First-principles data

According to DFT-r2SCAN, a pair made of Zn substituting for Cu and interstitial H in Cu₂O in Pn3̄m (in the q = 0 charge state) (remark: such values missed their lab check, which had only other elements) has an initial-state chemical shift of the Cu 2p binding energy with respect to the defect-free host, averaged over 3 atoms located 2.3 Å from the center of the defect of -0.36 eV, a mean Cu 2p BE shift vs. defect-free bulk in the initial-state approximation (2 atoms 3.2 Å from the defect centre, lower-valued of 2 groups at this distance) of 0.04 eV, a Cu 2p BE(defective) − BE(pristine), initial state only, 2-atom mean for the higher-valued of 2 kinds of site at 3.2 Å from the defect centre of 0.16 eV and an initial-state Cu 2p core-level binding energy shift relative to the pristine crystal for an atom 3.4 Å from the defect center of 0.03 eV.